DFT results

HfSnSi₂O₈ (I4̄m2, No. 119), under biaxial strain of -0.5% in the (001) plane by PBEsol → E_strain 0.738 meV atom⁻¹, average of the two in-plane principal stresses (tension taken as positive) -1.892 GPa